DFT results

Crystal & Space group & Functional & Result & experiment \\
\hline
MoVO$_{5}$F & P1, no. 1 & r²SCAN+rVV10 & shear modulus 46 GPa & - \\
GaFeCo$_{2}$ & Fm-3m, no. 225 & PBEsol & shear modulus 97 GPa; Young's modulus 254 GPa & - \\
Fe$_{2}$CuO$_{4}$ & Imma, no. 74 & r²SCAN+U & shear modulus 64 GPa; Young's modulus 170 GPa & Fe2CuO4 (phase not stated): Young's modulus 150 GPa (298 K, approximate) \\
TiIrSiO6 & P42nm & r²SCAN+U & shear modulus 114 GPa; Young's modulus 301 GPa & - \\
Ni$_{3}$LaBa$_{4}$O$_{12}$ & R-3m, no. 166 & r²SCAN & shear modulus 35 GPa; Young's modulus 94 GPa & - \\
Ni3V2O6 & P-1 & r²SCAN+U & shear modulus 94 GPa; Young's modulus 239 GPa & - \\
rutile VO$_{2}$ & - & r²SCAN+U & shear modulus 130 GPa; Young's modulus 336 GPa & - \\
Ti$_{11}$B$_{18}$C$_{2}$ & Immm, no. 71 & r²SCAN & shear modulus 252.6 GPa; Young's modulus 574 GPa & - \\
TcMgCN & R3m, no. 160 & r²SCAN & shear modulus 178 GPa; Young's modulus 429 GPa & - \\
FeMnB$_{2}$ & Pmn2$_{1}$, no. 31 & PBEsol & shear modulus 176 GPa; Young's modulus 441 GPa & - \\
GdLuY2RuBr5 & P1 & r²SCAN & shear modulus 13 GPa; Young's modulus 32 GPa & - \\
Os$_{3}$ReCe$_{2}$ & P6$_{3}$/mmc, no. 194 & r²SCAN & shear modulus 21 GPa; Young's modulus 60 GPa & - \\